Simulation summary

slab model of the antipolar orthorhombic Pbca Hf₀.₅Zr₀.₅O₂ (001) surface (free-standing, 6 cation layers), indexed on a 10.0 × 5.2 × 5.1 Å cell, Hf and Zr in alternate planes, bare, doped with 1 Si for Hf per 53 Å² cell, dopants in the middle layers
functional: r²SCAN+rVV10
remark: not checked against measurements; the k-mesh can miss a band edge
ionisation energy (face with the higher vacuum level): 7.07 eV
ionisation energy (face with the lower vacuum level): 7.04 eV
electron affinity (face with the higher vacuum level): 3.10 eV
electron affinity (face with the lower vacuum level): 3.07 eV
calculated band gap (counting any surface states): 4.0 eV

CH₃CH₂I on ethylbenzene-modified Ru(0001) (1.3 ethylbenzene molecules nm⁻²), 1.59 nm² cell, PhEt: ethylbenzene
functional: r²SCAN+rVV10//rev-vdW-DF2
remark: the same calculation in rev-vdW-DF2 missed its lab check on clean surfaces; the clean surface's cell may differ in width
change in adsorption energy from the clean surface (positive if weaker): 0.23 eV

SiO₂(101) (α-cristobalite, 4.9 single silanols/nm²), band of the Si-O stretch of OH bonded to Si (mixed with the bend of OH bonded to Si; motion of the slab's own bonds; 5 modes per cell) at the reacting site before the step O-H* + Si(nPr)Cl3 → O-SiCl3* + C3H8, 1.6 nm² cell
functional: r²SCAN+rVV10
remark: such values missed their lab check in r2SCAN+rVV10
harmonic wavenumber of the band's lowest mode: 891 cm-1
harmonic wavenumber of the band's highest mode: 957 cm-1

galena (lead sulfide), substitutional Au on the Pb site, in the growth that favours it most, with chemical potentials relative to the elements of 0 eV for Au and -1.16 eV for Pb
functional: r²SCAN+rVV10 with HSE06 band edges
remark: not checked against measurements
formation energy with Fermi level at valence band top (charge +1): 1.51 eV
formation energy with Fermi level at valence band top (charge -1): 0.96 eV
formation energy with Fermi level in mid gap: 0.55 eV

bare RuAl(110), N atom (in C8H24N4Ta; bonded to 2 C and Ta, and to Ru of the surface; one of 2 alike) of reacted Ta(NMe2)5 (split into C8H24N4Ta (on Al and Ru), C2H5N (on Al and Ru) and H (on Ru)), coverage 1.00 per nm²
functional: PBEsol ΔSCF on r²SCAN+rVV10 geometries
remark: not checked against measurements; other products may be lower
core-level N 1s binding-energy shift (relative to N bonded to 2 C and Ta in gaseous Ta(NMe2)5, a mean over 5 such atoms, after adding the adsorbate-free surface's work function): 0.45 eV

hydroxylated monoclinic HfO₂ (-111) facet with 2.3 terminal OH and 2.3 μ-OH groups per nm², Cl atom (in Cl4W; bonded to W, and to Hf of the surface; Cl-W 2.64 Å, Cl-surface Hf 2.59 Å) of the adsorbed product of the step O-H* + WCl5 → O-WCl4* + HCl, coverage 0.76 per nm²
functional: r²SCAN ΔSCF on r²SCAN+rVV10 geometries
remark: not checked against measurements; the product may have lower forms
core-level Cl 2p3/2 binding-energy shift (relative to Cl bonded to H in gaseous HCl): -3.75 eV
initial-state part of the Cl 2p3/2 shift (relative to Cl bonded to H in gaseous HCl): -0.99 eV
final-state (screening) part of the Cl 2p3/2 shift (relative to Cl bonded to H in gaseous HCl): -2.76 eV

amorphous In-Ga-Zn oxide (In:Ga:Zn = 4:1:1), Zn atom (neighbours O at 1.87, 1.91 and 1.93 Å; nearest metal In at 3.05 Å; 1.96 Å from the defect) at an O vacancy with one H 4.2 Å away (charge 0; as H on metal; the missing O was bonded to 1 In and 2 Ga; the metals nearest to the vacant site are In at 1.9 Å, Zn at 2.0 Å, In at 2.4 Å, In at 2.5 Å and Ga at 3.4 Å)
functional: r2SCAN
remark: a learned potential made the glass; the structure isn't a minimum in HSE06; this form is never the stable one in HSE06
net s spin on the atom (in its PAW sphere): 0.002 electrons
net p spin on the atom (in its PAW sphere): 0.016 electrons
net d spin on the atom (in its PAW sphere): 0.019 electrons

CH₃C(CH)O(ads) → CH₃CCH(ads) + O(ads) on the Ir(100) surface
functional: harmonic transition-state theory on r²SCAN+rVV10//rev-vdW-DF2
remark: the same calculation in rev-vdW-DF2 missed its lab check on barriers
log10 of the forward rate constant in s⁻¹ (200 °C): 2.9
log10 of the forward rate constant in s⁻¹ (300 °C): 4.7
log10 of the forward rate constant in s⁻¹ (400 °C): 6.0
log10 of the backward rate constant in s⁻¹ (300 °C, per site at unit coverages): 1.4